{"compound": "(110) tetragonal ZnF₂ surface", "system": "10.0 Å thick film", "method": "HSE06@PBE", "theoretical band-gap energy [eV]": 5.51, "experiment": "bulk ZnF2 (P42/mnm): band gap = 7.0 eV"}